the W/o-HfO₂/W stack in short circuit ((001)-oriented Pca2_1 film, (110)-oriented metal) (monodomain film of 10 cation layers, body-centered cubic tungsten strained to match it, abrupt interfaces, cubic fluorite as the nonpolar reference) was studied in r2SCAN+rVV10 (remark: the same calculation in HSE06 missed its lab check), where its electron injection barrier at the electrode from which the polarization points away equals 1.87 eV, its electron Schottky barrier height with polarization pointing toward the interface equals 2.36 eV, its EF − EV at the interface that the polarisation points away from equals 3.10 eV and its hole Schottky barrier height with polarization pointing toward the interface equals 2.62 eV.
Within r2SCAN+rVV10, a metal-ferroelectric-metal stack of (001)-oriented P4mm PbZr₀.₅Ti₀.₅O₃ and Cr(001) electrodes at zero bias (17 cation planes thick, ending in (Zr,Ti)O2, ordered alloy, bcc Cr strained to fit the film, abrupt single-domain model) (remark: the same calculation in HSE06 missed its lab check; carriers spilled into the film in r2SCAN+rVV10, so barriers and fields reflect a pinned band edge, not the interface) is found to have an electron injection barrier at the electrode from which the polarization points away of 0.65 eV, an electron Schottky barrier height with polarization pointing toward the interface of -0.07 eV, an EF − EV at the interface that the polarisation points away from of 2.16 eV and a hole Schottky barrier height with polarization pointing toward the interface of 2.89 eV.
the Ru/o-ZrO₂/Ru stack in short circuit ((111)-oriented Pca2_1 film, (0001)-oriented metal) (6 cation planes thick, hcp Ru strained to fit the film, abrupt single-domain model, polarization counted from cubic fluorite, with 1/2 H added for each outermost cation at its top interface, polarized toward the top interface) was studied in LDA on r2SCAN+rVV10 geometries (remark: the same calculation in HSE06 missed its lab check), where its electron injection barrier at the electrode from which the polarization points away equals 1.34 eV, its electron Schottky barrier height with polarization pointing toward the interface equals 1.42 eV, its EF − EV at the interface that the polarisation points away from equals 2.46 eV and its hole Schottky barrier height with polarization pointing toward the interface equals 2.38 eV.
a short-circuited capacitor of tetragonal P4mm PbZr₀.₅Ti₀.₅O₃(001) with O-terminated IrO₂(101) electrodes (11 cation planes thick, ending in PbO, ordered alloy, rutile IrO2 strained to fit the film, single domain) was studied in RPBE on r2SCAN+rVV10 geometries (remark: the same calculation in HSE06 missed its lab check; the electrode is strained by up to 5.9%; an interface reacted), where its electron injection barrier at the electrode from which the polarization points away equals 1.50 eV, its electron Schottky barrier height with polarization pointing toward the interface equals 1.05 eV, its EF − EV at the interface that the polarisation points away from equals 0.99 eV and its hole Schottky barrier height with polarization pointing toward the interface equals 1.44 eV.
the short-circuited Hf/wz-Al₀.₇₅Y₀.₂₅N/Hf heterostructure with all layers (0001)-oriented (monodomain film with 8 cation planes, chemically ordered with the minority cation in zigzag chains, lattice mismatch taken up by straining the hcp Hf) was studied in TASK on r2SCAN+rVV10 geometries (remark: the same calculation in HSE06 missed its lab check; the electrode is strained by up to 5.0%; an interface reacted), where its electron injection barrier at the electrode from which the polarization points away equals 1.04 eV, its electron Schottky barrier height with polarization pointing toward the interface equals 1.57 eV, its EF − EV at the interface that the polarisation points away from equals 3.27 eV and its hole Schottky barrier height with polarization pointing toward the interface equals 2.74 eV.
Within spin-polarized r2SCAN+rVV10 on geometries relaxed without spin, the TiN/o-HfO₂/TiN stack in short circuit ((001)-oriented Pca2_1 film, Ti-terminated (111) electrodes) (8 cation planes thick, rock-salt TiN strained to fit the film, abrupt single-domain model, polarization counted from cubic fluorite, with 1/2 O removed for each outermost cation at its top interface, polarized away from the top interface) (remark: the same calculation in HSE06 missed its lab check) is found to have an electron injection barrier at the electrode from which the polarization points away of 1.20 eV, an electron Schottky barrier height with polarization pointing toward the interface of 1.26 eV, an EF − EV at the interface that the polarisation points away from of 3.76 eV and a hole Schottky barrier height with polarization pointing toward the interface of 3.71 eV.
a short-circuited SrNbO₃/KNbO₃/SrNbO₃ (001) capacitor with a tetragonal P4mm film and NbO₂-terminated electrodes (17 cation planes thick, ending in KO, cubic perovskite SrNbO3 strained to fit the film, started as one domain, polarity named as it started) was studied in r2SCAN+rVV10 (remark: the same calculation in HSE06 missed its lab check; the film split into two opposed domains, so its polarization and field are only means; sensitive to the k-mesh; carriers spilled into the film in r2SCAN+rVV10, so barriers and fields reflect a pinned band edge, not the interface; rough, as the potential in the film isn't linear), where its electron injection barrier at the electrode from which the polarization points away equals -0.46 eV, its electron Schottky barrier height with polarization pointing toward the interface equals -0.45 eV, its EF − EV at the interface that the polarisation points away from equals 2.40 eV and its hole Schottky barrier height with polarization pointing toward the interface equals 2.39 eV.
a HfO₂(100) thin-film capacitor (tetragonal P42/nmc polymorph) with Ta-terminated TaN(111) electrodes at zero bias (short circuit) (film of 8 cation layers held to the polar phase's cell, pseudocubic indexing, 4-fold axis in-plane and aligned with the polar phase's long axis, rock-salt (B1) TaN in-plane strained to the film, abrupt, single domain) was studied in LDA on r2SCAN+rVV10 geometries (remark: the same calculation in HSE06 missed its lab check; an electrode reconstructed), where its electron barrier height averaged over both interfaces equals 0.63 eV and its hole barrier height averaged over both interfaces equals 3.87 eV.
Within LDA on r2SCAN+rVV10 geometries, a shorted capacitor of wurtzite Zn0.67Mg0.33O (0001) between Rh-ended RhAl(001) electrodes (8 cation planes thick, ordered alloy with zigzag chains of the rarer cation, CsCl-type RhAl strained to fit the film, abrupt single-domain model) (remark: the same calculation in HSE06 missed its lab check; the electrode is strained by up to 5.8%; a band edge may be pinned at the Fermi level) is found to have an electron injection barrier at the electrode from which the polarization points away of 0.00 eV, an electron Schottky barrier height with polarization pointing toward the interface of 0.27 eV, an EF − EV at the interface that the polarisation points away from of 1.66 eV and a hole Schottky barrier height with polarization pointing toward the interface of 1.39 eV.
a shorted capacitor of wurtzite Al₀.₆₇Sc₀.₃₃N (0001) between a platinum (111) bottom electrode and a tungsten (110) top electrode (8 cation planes thick, ordered alloy with zigzag chains of the rarer cation, fcc Pt and bcc W strained to fit the film, abrupt single-domain model, polarized away from the top interface) was studied in PBEsol on r2SCAN+rVV10 geometries (remark: the same calculation in HSE06 missed its lab check; an electrode reconstructed), where its electron injection barrier at the electrode from which the polarization points away equals 0.79 eV, its electron Schottky barrier height with polarization pointing toward the interface equals 1.90 eV, its EF − EV at the interface that the polarisation points away from equals 2.13 eV and its hole Schottky barrier height with polarization pointing toward the interface equals 1.02 eV.
the TiB₂/o-HfO₂/TiB₂ stack in short circuit ((001)-oriented Pca2_1 film, Ti-terminated (0001) electrodes) (8 cation layers, mismatch taken up by straining the AlB₂-type TiB₂, abrupt interfaces, no domain walls, P = 0 taken at cubic fluorite) was studied in PBEsol on r2SCAN+rVV10 geometries (remark: the same calculation in HSE06 missed its lab check), where its electron injection barrier at the electrode from which the polarization points away equals 0.93 eV, its electron Schottky barrier height with polarization pointing toward the interface equals 0.60 eV, its EF − EV at the interface that the polarisation points away from equals 3.42 eV and its hole Schottky barrier height with polarization pointing toward the interface equals 3.75 eV.
a shorted capacitor of wurtzite ZnO (0001) between O-ended IrO2(101) electrodes (8 cation planes thick, rutile IrO2 strained to fit the film, abrupt single-domain model) was studied in HSE06 band edges on the r2SCAN+rVV10 line-up (remark: this method missed its lab check; sensitive to spin; a band edge is near the Fermi level in r2SCAN+rVV10, so carriers may spill into the film), where its electron injection barrier at the electrode from which the polarization points away equals 1.19 eV, its electron Schottky barrier height with polarization pointing toward the interface equals 0.44 eV, its EF − EV at the interface that the polarisation points away from equals 1.37 eV and its hole Schottky barrier height with polarization pointing toward the interface equals 2.12 eV.